Simulation summary

Ba₂Zn₂OSe₂F₂ [I4/mmm] by DFT (r2SCAN) -> formation energy -2.38 eV atom⁻¹
RbMoSeO₆ [P312] by hybrid DFT (HSE06) (remark: doubtful: it includes the strain energy of another functional's geometry) -> formation energy -1.29 eV atom⁻¹